We ran PBEsol on HSE06 geometries on the Ge_Al–Hᵢ pair in alpha-aluminum(III) oxide (charge -1, spin 1/2, about C3 symmetry, nucleus: H with 1 Ge at 1.48 Å and 1 Al at 1.84 Å, part of the defect, 1.48 Å from the atom with the most spin) and found that its isotropic ¹H hyperfine coupling a is 151 MHz, its axial ¹H hyperfine coupling b (A∥ = a + 2b) is 2.93 MHz and its net spin on the atom (in its Voronoi cell) is 0.070 electrons.
We ran DD-PBE0 on HSE06 geometries on the N_C–Hᵢ pair in carbon (Fd3̄m) (charge +1, spin 1/2, about C3v symmetry, nucleus: H with 1 N at 1.07 Å and 1 C at 1.20 Å, part of the defect, 1.2 Å from the atom with the most spin) and found that its isotropic ¹H hyperfine coupling a is -16.2 MHz, its axial ¹H hyperfine coupling b (A∥ = a + 2b) is 71.2 MHz and its net spin on the atom (in its Voronoi cell) is 0.131 electrons.
We ran DFT-HSE06 on the v_O–Hᵢ pair in quartz-type germanium(IV) oxide (charge 0, spin 1/2, about C1 symmetry, nucleus: H with 1 O at 0.98 Å, part of the defect, 3.39 Å from the atom with the most spin) (remark: this charge is never the stable one) and found that its isotropic ¹H hyperfine coupling a is -1.27 MHz, its axial ¹H hyperfine coupling b (A∥ = a + 2b) is -1.65 MHz and its net spin on the atom (in its Voronoi cell) is 0.003 electrons.
When the Al_Si–Hᵢ pair in alpha-quartz silicon(IV) oxide (P3₂21) (charge +1, spin 1/2, about C1 symmetry, nucleus: H with 1 O at 0.98 Å, part of the defect, 3.33 Å from the atom with the most spin) is calculated with r2SCAN on HSE06 geometries (remark: HSE06, which gave the structure, may spread the hole too far), the isotropic ¹H hyperfine coupling a is 0.08 MHz, the axial ¹H hyperfine coupling b (A∥ = a + 2b) is 1.20 MHz and the net spin on the atom (in its Voronoi cell) is -0.001 electrons.